First-principles data

Q: What does DFT-HSE06 give for an In-on-Al substitution (5-fold site) in Al<sub>3</sub>LaSi [No. 107] (1 in 15)?
A: The density of states within about 0.4 eV of the Fermi level is 0.353 states/eV per atom.